DFT results

With HSE06, we obtain for LiZn₂AlO₄ (space group Pmn2₁) a theoretical bandgap of 4.42 eV.
Calculations on SiNH (space group R3m) with HSE06 yield a theoretical bandgap of 4.75 eV.
Calculations on perovskite GdRhO₃ with r2SCAN yield a theoretical bandgap of 1.09 eV.
With HSE06, we obtain for La₃TaSeS₆ (space group P6₃) a theoretical bandgap of 2.38 eV.
Calculations on Ir2(SO4)3 (space group P21/c) with HSE06 yield a theoretical bandgap of 3.77 eV.
Calculations on NaCaBiMoO₆ (space group P2₁) with HSE06 yield a theoretical bandgap of 3.05 eV.
Calculations on CuCrHfS₄ (space group Imma) with HSE06 yield a theoretical bandgap of 1.11 eV.
With HSE06, we obtain for CdF2·2H2O (space group C2221) a theoretical bandgap of 5.75 eV.
With HSE06, we obtain for YTa₃O₉ (space group P2₁/m) a theoretical bandgap of 4.93 eV.
Calculations on Pb₂InTe₂Br (space group Cmcm) with HSE06 yield a theoretical bandgap of 0.49 eV.
With HSE06 with spin-orbit coupling, we obtain for Li2PdS (space group F-43m) a theoretical bandgap of 0.08 eV.
With HSE06, we obtain for La₃O₄(NO₃) (space group Cmmm) a theoretical bandgap of 3.40 eV.
With DD-r²SCANH with spin-orbit coupling, we obtain for Cs₄BaCaH₈ (space group P4/nmm) a theoretical bandgap of 3.25 eV.
With HSE06, we obtain for RbHfAsSe (space group R3m) a theoretical bandgap of 1.10 eV.
Calculations on DyAlO3 (space group Pnma) with HSE06 (remark: 4f levels left out) yield a theoretical bandgap of 7.46 eV.
With HSE06, we obtain for ordered InSb₀.₂₅As₀.₇₅ (space group P2₁/m) a theoretical bandgap of 0.64 eV.
With DD-r²SCANH with spin-orbit coupling, we obtain for Ba₈Ga₄HfTiTe₂O₂₄ (space group R3̄m) a theoretical bandgap of 5.85 eV.
Calculations on LaTh₂ON₃ (space group R3̄m) with HSE06 yield a theoretical bandgap of 2.27 eV.
Calculations on Ba₂NiPtO₆ (space group Pmn2₁) with r²SCAN+U yield a theoretical bandgap of 1.30 eV.
Calculations on BaSr₂Al₂N₄ (space group Pnna) with r2SCAN yield a theoretical bandgap of 2.02 eV.
With r2SCAN, we obtain for Ba₄Bi₂RhIrO₁₀ (space group P1̄) a theoretical bandgap of 0.36 eV.
With HSE06, we obtain for BaCu₇HgIn₇O₁₆ (space group C2/m) a theoretical bandgap of 1.70 eV.
Calculations on Cu₁₄MgO₁₆ (space group P1̄) with r²SCAN+U+rVV10 yield a theoretical bandgap of 0.11 eV.
Calculations on SrHgS2 (space group R-3m) with r2SCAN yield a theoretical bandgap of 2.50 eV.
Experiment gives CuInSe2 (I-42d) a band gap of 0.98 eV (chalcopyrite). Calculations on α-CuInSe₂ with HSE06 yield a theoretical bandgap of 0.76 eV.
Calculations on CaSiO₃ (space group I4/mcm) with HSE06 yield a theoretical bandgap of 5.98 eV.
Calculations on NbFeOsAl (space group F4̄3m) with r²SCANh yield a theoretical bandgap of 0.77 eV.
Calculations on CaCoSc2SbI4 (space group R3m) (start: r²SCAN) with GW (G0W0@r²SCAN) yield a theoretical bandgap of 1.26 eV.
With r2SCAN, we obtain for YZrRe₂Os₂ (space group Cmc2₁) a theoretical bandgap of 0.00 eV.
Calculations on W₃SeF₁₆ (space group P1̄) with DD-RSH-CAM with spin-orbit coupling yield a theoretical bandgap of 3.87 eV.
With HSE06, we obtain for Rh2BiSb (space group Pmn21) a theoretical bandgap of 0.00 eV.
With HSE06, we obtain for Cu₄MgBeSi₂Te₈ (space group P4̄) a theoretical bandgap of 1.37 eV.